Computed values

| formula | case | functional | remark | result |
|---|---|---|---|---|
| surface reaction MoCl₅_ads → MoCl₄_ads + Cl_ads on Mo(110) with 10.7 × 10¹⁴ cm⁻² of preadsorbed O | surface cell area 1.12 nm² | RPBE//rev-vdW-DF2 | this method puts whole depositions too far uphill; the layer rearranges into a higher form than its reference, and a lower one may exist; it may split as it lands; a ligand has nearly left the adsorbed molecule; the layer has a lower arrangement that the search missed | surface reaction energy ΔE, each adsorbate in its own cell -1.37 eV |
| amorphous SiO2 with 4.1 OH per nm² | reaction O-H* + Hf(OiPr)4 → O-Hf(OiPr)3* + iPrOH (Hf(OiPr)4 = tetraisopropoxohafnium) at a full inhibitor layer of (dimethylamino)trimethylsilane (bound by SiMe3(NMe2) + H* → SiC3H9* + C2H7N; 2.8 per nm²), less one molecule per cell,, 1.45 nm² cell | optB88-vdW//r2SCAN+rVV10 | not checked against measurements; one patch of a glass that a learned potential made; the slab has a lower form | ΔE_rxn (separated reactants → adsorbed products) -1.78 eV; overall energy change of reaction from isolated reactants to isolated products -0.68 eV |
| (2×2) oxygen-covered Ru(0001) surface (¼ ML in threefold hcp sites) | reaction Hf(NMe2)4 → Hf(NMe2)3* + NMe2* (Hf(NMe2)4 = tetrakis(dimethylamido)hafnium), 1.01 nm² supercell | r2SCAN+rVV10 | not checked against measurements | ΔE_rxn (separated reactants → adsorbed products, surface annealed) -2.98 eV |
| bond scission of adsorbed CH₃CHCHC that gives CH₃CCHC* and H* on rhodium (111) | - | optB88-vdW//rev-vdW-DF2 | not checked against measurements | surface reaction energy ΔE, each adsorbate in its own cell 0.11 eV |
| surface reaction AlCl(ads) + H(ads) → Al(ads) + HCl(ads) on W(110) | - | r2SCAN+rVV10//rev-vdW-DF2 | this method puts whole depositions too far uphill | surface reaction energy ΔE, each adsorbate in its own cell 2.44 eV |